DFT results

With r²SCAN, we obtain for Zr5Cd4SnB8 [R3m] a bulk modulus of 131 GPa.